DFT results

At the r2SCAN on HSE06 geometries level, As on O's site in monoclinic HfO2 (P21/c) (charge 0, spin 1/2, on the O site with 3 Hf at a mean 2.08 Å, about C1 symmetry, nucleus: O with 3 Hf at 2.02 to 2.27 Å, 2.64 Å from the atom with the most spin) (remark: this charge is never the stable one) shows an oxygen-17 quadrupole coupling constant (QCC) of 0.62 MHz and an integrated spin magnetization in the atom's Voronoi volume of 0.073 electrons.

According to DD-RSH-CAM, a Coᵢ center in ordered In₀.₁₂₅Al₀.₈₇₅N (Cm, monoclinic) (ordered alloy) (remark: a lower state may be missing; less sure for a partly filled d or f shell; this method missed its lab check) has a charge-state transition level (+1/+2) referenced to the VBM of 2.73 eV and a charge-state transition level (+1/+2) under the CBM of 2.50 eV.

According to ωB97M-V//ωB97X-D3(BJ), LuOF⁻(g) → LuO(g) + F⁻(g) (remark: not checked against measurements) has a dissociation energy at 0 K of 3.93 eV.

At the HSE06-D3(BJ) on r2SCAN+rVV10 geometries level, one Cl atom on free-standing graphene with a six-atom hole (one ring) whose 6 rim atoms each carry one H (at the transition state for permeation) (remark: the spin state depends on the k-mesh) shows a total magnetic moment μ_tot (spin contribution) of 1 μ_B.

According to B2GP-PLYP-D3(BJ)//ωB97X-D3(BJ), the gas-phase dissociation Cu(nacnac)(PH3) → Cu(PH3) + nacnac (nacnac: N,N'-dimethyl-2,4-pentanediiminato) (remark: not checked against measurements; spin-contaminated) has a bond cleavage energy at 0 K of 4.57 eV.

At the HSE06 level, an O atom (bonded to 2 Si at 1.61 to 1.62 Å with an angle of 130°; 1.3 Å into the amorphous SiO2 from the SiO2/HfO2 interface nearest the channel's upper face) in a stack of Si(001) channel with La-doped HfO₂/SiO₂ as gate dielectric (remark: one small model of the interface) shows a net charge on O from ground-state IAO population analysis of -0.90 e.

According to PBEsol, L12 Pt₃Y (at the r2SCAN equilibrium geometry) has a ρ₀λ figure of merit in the constant-mean-free-path approximation of 10.6 ×10⁻¹⁶ Ω m².

At the harmonic transition-state theory on rev-vdW-DF2 level, the reaction chain-C6* → CCCC* + C2* on Si-terminated MnP-type RhSi(011) (axes b < a < c) (chain-C6: a chain of bare carbon atoms) (remark: this method missed its lab check on barriers) shows a log10(k1/s⁻¹), forward step, T = 200 °C of -4.4, a log10(k1/s⁻¹), forward step, T = 300 °C of -1.3, a log10(k1/s⁻¹), forward step, T = 400 °C of 0.9 and a log10 of the reverse rate constant in s⁻¹ at 300 °C, per site at unit coverages of 3.1.

At the ωB97M-V with measured sublimation enthalpies level, RhH(PF₃)₄(g) + 2 O₂(g) → Rh(s) + 4 POF₃(g) + (1/2) H₂(g) (remark: this method missed its lab check) shows a reaction enthalpy at 298 K of -10.06 eV.

At the ωB97M-V/C-PCM//B3LYP-D4 with no outer waters level, the aqueous equilibrium [Ru(H2O)6]³⁺ + C2H4O7P2⁴⁻ ⇌ [Ru(C2H5O7P2)(OH)(H2O)3]⁻ + 2 H2O (ligand, in any protonation state: 1-hydroxyethane-1,1-diphosphonate) (remark: the same calculation in ωB97M-V/SMD missed its lab check) shows a log K for binding at 25 °C of 84.8.

According to harmonic transition-state theory on optB88-vdW//rev-vdW-DF2, the reaction NiCl* → Ni* + Cl* on Ni-terminated δ-Ni2Si(100) (axes b < a < c) (remark: the same calculation in rev-vdW-DF2 missed its lab check on barriers) has a log10(k1/s⁻¹), forward step, T = 200 °C of 10.4, a log10(k1/s⁻¹), forward step, T = 300 °C of 10.8, a log10(k1/s⁻¹), forward step, T = 400 °C of 11.1 and a log10 of the reverse rate constant in s⁻¹ at 300 °C, per site at unit coverages of 11.4.

At the r2SCAN on r2SCAN+rVV10 geometries level, a C atom (in C5H3F6O2; bonded to 3 F and C; one of 2 alike) of reacted hexafluoroacetylacetone (enol) (turned into C5H3F6O2 (with H from the slab, on Si)) on Si(100)-(2×1), with one H on each dimer atom (coverage 0.85 per nm²) (remark: other products may be lower) shows a ground-state Bader charge of C of 1.86 e, a final-state partial charge on C from Bader analysis, including the charge of the core hole of 0.84 e, a gain in QTAIM electron population of the adsorbate due to the core hole (exaggerates the charge transfer) of 0.08 and a CLS_max − CLS_min for C 1s over like atoms (initial state) of 0.20 eV.

According to r²SCAN, C substituting for Si at the coincidence interface of Si-terminated CoSi2(111) with Si-terminated 3C-SiC(111) (one solute atom per 1.10 nm², matched at 9:13 surface cells, rotated by 13.9°, SiC strained by 1.5% and 1.5%) (remark: not checked against measurements; an idealized interface, with no sites tried inside the SiC) has a free-surface segregation energy from a substitutional site in bulk CoSi₂ (negative if bound), solute on the CoSi₂ fracture surface of -0.85 eV.

According to ωB97M-V/SMD//B3LYP-D4 with no outer waters, [Ce(NH₃)(H₂O)₈]³⁺ in aqueous solution (tricapped trigonal prismatic, doublet) has an IAO partial charge of Ce of 1.49 e, an intrinsic atomic orbital charge on the ammonia ligand of 0.21 e, an average intrinsic atomic orbital (IAO) charge per coordinated water molecule of 0.16 e, a maximum hydrogen IAO charge of 0.429 e and an unpaired spin population on the Ce atom of 1.01.

According to rev-vdW-DF2, the Ni(CO)₄/NiAl(110) adsorption system (Al/Ni-terminated, 2.1 C₂H₅/nm² preadsorbed) (lateral cell area: 0.94 nm²) (remark: an adsorbed state may be short-lived) has a shortest Ni-Ni bond length at the adsorbate/surface interface of 2.53 Å, a minimum adsorbate–surface Ni–Al distance of 2.71 Å, a minimum adsorbate–surface C–Ni distance of 1.80 Å, a r_max(Ni–C), adsorbate-internal bonds of 2.12 Å and a r_max(C–O), adsorbate-internal bonds of 1.18 Å.

According to rev-vdW-DF2, an ordered monolayer of the thiol C12H10S (R-SH → RS* + ½ H2, R = biphenyl-4-yl) on bare Mo(110) (4.77 molecules per nm², 2 per cell) has an average number of bonds anchoring the adsorbate to the surface of 3 per molecule and a mean S_ads–Mo_surf bond length of 2.45 Å.

At the r2SCAN+rVV10 level, CoCp2 adsorbed on bare Si0.5Ge0.5(100), with buckled dimers (p(2×2)) (coverage 0.82 per nm², intact) (remark: this method missed its lab check; partly dissociated, with a bond stretched by over 18%; one random arrangement of the alloy) shows an energy of adsorption, negative when adsorption is favorable of -1.89 eV.

At the transition-state theory on optB88-vdW//r2SCAN+rVV10 level, the reaction O-H* + EtI → O-C2H5* + HI (EtI = iodoethane) on amorphous SiO2 with 4.1 OH per nm² (1.45 nm² cell, gas at 10 Pa) (remark: r2SCAN+rVV10 missed its lab check on sticking probabilities; one patch of a glass that a learned potential made; the slab has a lower form) shows a kB T² d ln k/dT for the reaction from the adsorbed state at 250 °C of 1.92 eV, a log k (base 10, k in s⁻¹) for the surface reaction from the adsorbed state at 250 °C of -5.6, a log10 of the reverse rate constant in s⁻¹ at 250 °C of -0.2 and a base-10 logarithm of the reactive sticking coefficient, 250 °C of -14.0.

At the B2GP-PLYP-D3(BJ)//ωB97X-D3(BJ) level, gaseous Bi(NMe2) (name: (dimethylamido)bismuth) (remark: the singlet is spin-contaminated, so the true gap may differ much; a ground state's spin is unsure) shows a ΔE_elec(singlet − triplet) of 0.17 eV.

According to transition-state theory on rev-vdW-DF2//r2SCAN+rVV10, the reaction Ta(NMe2)5 → C10H29N5Ta* + H* (by C-H scission; Ta(NMe2)5 = pentakis(dimethylamido)tantalum) on clean (0001) facet of Ru (1.01 nm² surface unit cell, gas-phase pressure of 10 Pa) (remark: this method missed its lab check on sticking probabilities; with estimated vibrations) has a common logarithm of the net per-site reaction rate in s⁻¹ at 150 °C, competition from other reactions ignored of 4.1, a common logarithm of the net per-site reaction rate in s⁻¹ at 250 °C, competition from other reactions ignored of 4.1, a common logarithm of the net per-site reaction rate in s⁻¹ at 350 °C, competition from other reactions ignored of 4.0 and a common logarithm of the net per-site reaction rate in s⁻¹ at 450 °C, competition from other reactions ignored of 4.0.

At the r2SCAN+rVV10 on rescaled rev-vdW-DF2 geometries level, N in place of one Ti atom 2.2 Å below the TiN(100) surface (N moves off-site on relaxation) (remark: the same calculation in rev-vdW-DF2 missed its lab check on pure metals; reference state: run without spin, though it may be magnetic) shows an energy of segregation from the corresponding site 4.2 Å deep to this site (negative if favorable) of -2.64 eV.

At the rev-vdW-DF2 level, Al(CH₃CH(CH₂)CH₃)2(2,4-pentanedionate) adsorbed on a (110)-oriented CoAl substrate with a mixed Al/Co terminating layer (acac: acetylacetonate) shows a minimum adsorbate–surface H–Co distance of 1.75 Å, a minimum adsorbate–surface C–Co distance of 2.01 Å, a minimum adsorbate–surface O–Al distance of 1.91 Å, a minimum adsorbate–surface C–Al distance of 2.49 Å, a r_max(Al–C), adsorbate-internal bonds of 1.99 Å and a maximum C–C bond distance in the adsorbate of 1.54 Å.

According to PBE0-D3(BJ), the gas-phase reaction Ti(OMe)4(NHMe2) → Ti(OMe)4 + HNMe2 (remark: not checked against measurements) has a bond dissociation enthalpy (BDE) at 298 K of 55.1 kJ mol⁻¹ and a reaction entropy ΔSr (298 K, 1 bar) of 180 J/(mol K).

At the PBEsol on r2SCAN geometries level, a Si_Ta center in tantalum nitride Ta₄N₅ (I4/m, tetragonal) (chemical-potential range limited by precipitation of the pure elements or by vacancies forming spontaneously, without other compounds as competing phases) (remark: not checked against measurements) shows a Si impurity formation energy in the Ta-rich limit, referenced to bulk Si of 2.61 eV and a Si impurity formation energy in the N-rich limit, referenced to bulk Si of -0.23 eV.